Simulation summary

Q: What does rev-vdW-DF2 give for SnI₂ (#62)?
A: The mean atomic volume is 39.6 Å³ per atom.

Q: What does PBE+D3(BJ) give for cubic AlLaO₃ (+1% (001) biaxial strain)?
A: The me* is 0.55 m_0.

Q: What does PET-OMat-S (machine-learned potential) give for Ga3B2N5 (I-4m2)?
A: The elastic stiffness coefficient c44 is 161.0 GPa, the Hill-averaged Poisson ratio is 0.242, the HV (empirical estimate) is 21.18 GPa, the polycrystalline longitudinal elastic wave velocity vl is 8.701 km/s, the polycrystalline transverse sound velocity is 5.075 km/s and the θD^el is 800.6 K.

Q: What does r²SCAN give for Ge₂As₂Te₅ (#164) (remark: doubtful: the k-points may have missed a band edge, or a crossing of bands)?
A: The computed band gap is 0.27 eV.

Task: estimate the SevenNet-0 (machine-learned potential) result for ZnCuO₂ (#156).
Answer: E_form -0.95 eV per atom

Task: estimate the LDA result for Al₂PAs (#31) (remark: without LO-TO splitting).
Answer: highest-frequency Γ mode without LO–TO splitting 435 1/cm

Q: What does PBE give for inverse spinel MgGa2O4 (Imma) (-2.4% uniaxial strain along [010], other dimensions held)?
A: The computed smallest valence-to-conduction band gap at the same k-point is 2.663 eV.

Task: estimate the r²SCAN result for NbHfP₂ (#164) (P-3m1-ordered, unlike-pair fraction 25%) (remark: doubtful: it includes the strain energy of another functional's geometry).
Answer: relative energy vs. P-6m2 ordering 11.00 meV atom⁻¹